DFT results

Within ωB97M-V/SMD//B3LYP-D4, the SiH2(OH)-SnH3 + HO2⁻ reaction in aqueous solution (Si–Sn bond oxidation, SiGeSn cluster model) (stepwise oxidation mechanism, 3 additional explicit waters, etchant concentration 1 mol/L) (remark: this method missed its lab check) is found to have a G(reactant complex) − G(separated reactants) at 25 °C of -13.3 kJ/mol, a relative Gibbs energy of TS1 (Si-O formation, 25 °C, separated reactants taken as zero) of 18.4 kJ/mol, a Gibbs free energy of the first intermediate (adduct) relative to the separated reactants at 25 °C of -8.2 kJ/mol, a ΔG of TS2 vs. separated reactants (Si–Sn cleavage, 25 °C) of 3.7 kJ/mol, a ΔG(IM2) relative to isolated reactants (bond cleaved, new group on central atom, T = 25 °C) of -47.9 kJ/mol and a Gibbs energy of the third transition state relative to the separated reactants (Sn-O forms and O-O breaks, 25 °C) of -8.0 kJ/mol.